Simulation summary

DFT-HSE06 predicts that GeSi2Se6 [Fdd2, #43] has a calculated band gap of 2.78 eV. DFT-r2SCAN predicts that the (110) surface of chalcopyrite AgAlS2 [I-42d] has a surface energy of 0.57 J/m2. r²SCAN+rVV10 predicts that Bi24VSb7Te48 [P1] (remark: the magnetic order is undecided) has a magnetic moment of 0.03 μB/atom. evGW0 from r²SCAN predicts that ZnSnAsP [Cc, #9] has a least direct gap by evGW0 of 1.21 eV.